[PET-OMAD-S (machine-learned potential)] LaPd4P2 (P4_2/mnm), carbon dopant on a phosphorus site, site fraction 1/8: substitution energy = 3.85 eV
[MACE-MPA-0 (machine-learned potential)] UB2C (R-3m), sulfur dopant on a carbon site, site fraction 1/6: substitution energy = 1.15 eV